DFT results

When diffusion of N along the Mo(110)–β-Si3N4(0001) coincidence boundary (15:2 surface unit cells, twist angle 19.5°, in-plane strain in Si3N4 of 3.6% and 1.5%) is calculated with DFT (PBEsol) (remark: the same calculation in r2SCAN missed its lab check; an idealized interface), the diffusion barrier of interstitial N along [-111] is 2.70 eV and the diffusion barrier of interstitial N along [1-12] is 2.31 eV. When N diffusion along the Σ5(210)[001] STGB in fcc Au is calculated with RPBE (remark: the same calculation in r2SCAN missed its lab check), the diffusion barrier of interstitial N along [001] is 0.52 eV. When nitrogen diffusion along the (10-13)[1-210] symmetric tilt grain boundary in hexagonal close-packed ruthenium is calculated with RPBE (remark: the same calculation in r2SCAN missed its lab check), the diffusion barrier of interstitial N along [1-210] is 1.24 eV and the diffusion barrier of interstitial N along [30-3-2] is 2.04 eV. When diffusion of N along the Cu(111)–β-Si3N4(0001) coincidence boundary (9:1 surface unit cells, twist angle 0°, in-plane strain in Si3N4 of -0.3% and -0.3%) is calculated with r2SCAN meta-GGA (remark: this method missed its lab check; an idealized interface), the diffusion barrier of interstitial N along [-101] is 2.37 eV and the diffusion barrier of interstitial N along [1-21] is 2.37 eV.